DFT results

We ran WC on COTi8 in Fm-3m (remark: doubtful: it includes the strain energy of another functional's geometry) and found that its energy of mixing ΔE_mix (reference states: Ti4O and Ti4C, both in space group Pm-3m) is -24.69 meV atom⁻¹.